Q: What does r2SCAN give for Au1 Sn1 Y2 (space group P2<sub>1</sub>/m, #11)?
A: The plasma energy is 3.04 eV, the rms band velocity at the Fermi level is 3.41 ×10⁵ m/s, the ρ<sub>0</sub> × λ is 20.3 ×10⁻¹⁶ Ω m², the ħω_p,min is 2.01 eV, the ħω_p (max) is 4.31 eV and the electrical resistivity times electron mean free path (ρ·λ) for transport along the best axis is 11.1 ×10⁻¹⁶ Ω m².

Task: estimate the r2SCAN result for Cs3 Na1 O9 Pu2 (space group P-3m1, #164).
Answer: Pu-site μ<sub>spin</sub> magnitude (incl. SOC) 1.12 μ_B

Q: What does r2SCAN give for Be1 Fe1 Si1 (space group Fdd2, #43)?
A: The principal EFG component V<sub>zz</sub> at the Fe site is -3.74 ×10²¹ V/m², the electric field gradient asymmetry η at the iron nucleus is 0.50, the principal EFG component V<sub>zz</sub> at the Be site is -0.30 ×10²¹ V/m², the electric field gradient asymmetry η at the beryllium nucleus is 0.35, the magnitude of the Be quadrupole coupling constant is 0.389 MHz and the highest zero-field quadrupole resonance frequency of the Be nuclei is 0.198 MHz.

Task: estimate the HSE06 result for Ba2Eu2Bi2O (space group I4/mmm).
Answer: computed E<sub>g</sub> (direct) 0.33 eV

Task: estimate the r2SCAN result for Ce1 N1 Sb1 Zn1 (space group P4/nmm, #129).
Answer: formation energy from the elements -1.01 eV/atom

Q: What does r2SCAN+rVV10 give for C<sub>4</sub>H<sub>18</sub>B<sub>10</sub>N<sub>2</sub> (space group C2/c, #15)?
A: The stiffness coefficient c<sub>44</sub> is 7.5 GPa, the stiffness coefficient c<sub>55</sub> is 9.7 GPa, the stiffness coefficient c<sub>66</sub> is 8.8 GPa, the stiffness coefficient c<sub>15</sub> is 0.4 GPa, the stiffness coefficient c<sub>25</sub> is 0.4 GPa and the stiffness coefficient c<sub>35</sub> is 5.8 GPa.

Q: What does r2SCAN give for Hf4SnC2S (space group P-6m2)?
A: The C 2p orbital occupancy per atom is 3.3, the mean energy of the filled carbon 2p states measured from the Fermi level is -3.99 eV, the S 3p orbital occupancy per atom is 4.6 and the mean energy of the filled sulfur 3p states measured from the Fermi level is -5.66 eV.

Task: estimate the r2SCAN result for La4PdSi3 (space group Pmm2).
Answer: bulk modulus 64 GPa